PBE0-D3(BJ)//ωB97X-D3(BJ) predicts that the gas-phase dissociative ionization e⁻ + Hf(MeCp)Me → HfMe + MeCp⁺ + 2 e⁻ (remark: not checked against measurements; a ground state's spin is unsure) has a thermochemical threshold at 0 K of 12.22 eV.
B2GP-PLYP-D3(BJ)//ωB97X-D3(BJ) gives FeI(CO)3⁻ formation from gaseous FeI(CO)4 by electron-induced dipolar dissociation with loss of CO⁺ (remark: not checked against measurements; the double hybrid and the other functionals disagree; a ground state's spin is unsure; spin-contaminated) a thermochemical threshold at 0 K of 13.32 eV.
ωB97M-V//ωB97X-D3(BJ) gives the gas-phase dissociative ionization e⁻ + GaCl3(PMe3) → GaCl2(PMe3)⁺ + Cl + 2 e⁻ (remark: not checked against measurements) a thermochemical threshold at 0 K of 10.47 eV.
B2GP-PLYP-D3(BJ)//ωB97X-D3(BJ) predicts that SiH2Cl⁻ formation from gaseous Si2H5Cl by electron-induced dipolar dissociation with loss of SiH3⁺ (parent molecule: chlorodisilane) (remark: not checked against measurements) has a thermochemical threshold at 0 K of 9.48 eV.